| formula | space group | system | functional | remark | result |
|---|---|---|---|---|---|
| ferroelectric orthorhombic HfO2 | - | Si_Hf–Si_Hf center, charge 0, C1 symmetry, local vibrational mode: the highest of 2 found about its light atoms, mostly of atoms other than the defect's Si and Si | DFT (r2SCAN) | its lab check passed, but had no case like this | isotope shift of the harmonic wavenumber (³⁰Si in place of ²⁸Si at both of the defect's Si) -1.2 cm-1; isotope shift of the harmonic wavenumber (¹⁸O in place of ¹⁶O at an O 1.72 Å from the defect's Si) -25.6 cm-1 |
| Si | - | Pt_Si–C_Si center, charge -1, Cs but nearly C3v symmetry, local vibrational mode: the 2nd highest of 2 | DFT (r2SCAN) | - | isotope shift of the harmonic wavenumber (¹³C in place of ¹²C at the defect's C) -20.5 cm-1 |
| 4H-SiC | P63mc, #186 | O_i–S_C center, 4H polytype, charge 0, Cs symmetry, local vibrational mode: the 2nd highest of 2, in a phonon gap | DFT (r2SCAN) | its lab check passed, but had no case like this; the structure may be metastable in r2SCAN | isotope shift of the harmonic wavenumber (¹⁸O in place of ¹⁶O at the defect's O) -9.8 cm-1 |